First-principles data

[LDA] In3Al2AsSb4 (C2), (100) surface, 5.0 Å film: electron affinity = 4.01 eV
[HSE06] tetragonal Pb5SSe2Te2 (110) surface (#107), 8.8 Å film: electron affinity = 3.54 eV
[r2SCAN+SOC] tetragonal In2PBi (110) surface (#122), 6.7 Å film: electron affinity = 4.30 eV
[r2SCAN] trigonal RbSnInCl6 (11-20) surface (#149), 10.6 Å film: electron affinity = 3.47 eV
[HSE06] monoclinic Cs2MoO2S2 (001) surface (#15), 8.7 Å film: electron affinity = 2.58 eV
[HSE06] stannite copper cadmium germanium sulfide (100) surface, 10.9 Å film: electron affinity = 4.90 eV
[sX-LDA] monoclinic TaIrO4 (100) surface (#12), 11.9 Å film: electron affinity = 5.56 eV
[LDA] monoclinic SbGaTe3 (#11), two-dimensional (2D) nanosheet, 1 layer: electron affinity = 4.80 eV
[PBEsol] KBiSTe (R3m), (11-20) surface, 6.4 Å film: electron affinity = 3.39 eV
[r2SCAN+D3(BJ)] rhombohedral HfSn2S3Se3 (#146), two-dimensional (2D) nanosheet, 3 layers (remark: doubtful): electron affinity = 5.59 eV
[r2SCAN+D3(BJ)] orthorhombic silicon monotelluride (#36), two-dimensional (2D) nanosheet, 3 layers: electron affinity = 3.91 eV
[r2SCAN] trigonal Ce2N2Se (10-11) surface (#164), 12.1 Å film: electron affinity = 1.69 eV
[EV93] cubic Fr2NiCl6 (110) surface (#225), 7.3 Å film: electron affinity = 5.24 eV
[r2SCAN] monoclinic Co2Ge3O8 (100) surface (#12), 14.3 Å film (remark: doubtful: the cells may be in different spin or electronic states, so their differences needn't come from the stated change): electron affinity = 3.87 eV
[r2SCAN] monoclinic SrY2F8 (001) surface (#5), 10.3 Å film: electron affinity = 1.13 eV
[LDA] monoclinic Bi2STeI2 (#6), two-dimensional (2D) nanosheet, 3 layers (remark: doubtful): electron affinity = 5.84 eV
[HSE06] cubic calcium fluoride (311) surface, 6.5 Å film: electron affinity = 1.52 eV
[PBEsol] tetragonal TaVO5 (100) surface (#85), 13.6 Å film: electron affinity = 5.62 eV
[HSEsol] SrRuAlO6 (P312), (11-20) surface, 5.0 Å film (remark: doubtful: this k-mesh is coarse for a metal): electron affinity = 6.03 eV
[r2SCAN+rVV10] BeCd3S4 (I-42m), (100) surface, 8.4 Å film: electron affinity = 5.41 eV
[HSE06] tetragonal CsAgBr2 (100) surface (#129), 10.4 Å film: electron affinity = 2.73 eV
[HSE12s] monoclinic ScBi3O6 (010) surface (#14), 9.2 Å film: electron affinity = 2.81 eV
[r2SCAN+rVV10] trigonal SrRuFeO6 (11-20) surface (#149), 7.6 Å film: electron affinity = 5.77 eV
[r2SCAN] ZrMoO4 (I41/amd), (110) surface, 7.0 Å film: electron affinity = 2.73 eV
[sX-LDA] monoclinic Bi2Sb2STe5 (#10), two-dimensional (2D) nanosheet, 1 layer: electron affinity = 4.74 eV
[r2SCAN+D3(BJ)-ATM] imiterite Ag2HgS2 (010) surface, 11.8 Å film: electron affinity = 4.66 eV
[HISS] Ga2PSb (I-42d), (110) surface, 16.3 Å film: electron affinity = 3.88 eV
[LDA] CdCl2-type CdBr2 (R-3m), sheet, 1 layer: electron affinity = 4.31 eV
[TM] tetragonal sodium thioantimonate (001) surface (#114), 10.8 Å film: electron affinity = 3.86 eV
[r2SCAN+rVV10] tetragonal NaAg2Cl3 (110) surface (#139), 11.0 Å film: electron affinity = 3.43 eV
[rev-vdW-DF2] trigonal Pb2Bi2S5 (#164), two-dimensional (2D) nanosheet, 2 layers: electron affinity = 5.46 eV
[TPSS] NaLiBe2As2 (P-3m1), (11-20) surface, 9.5 Å film: electron affinity = 3.15 eV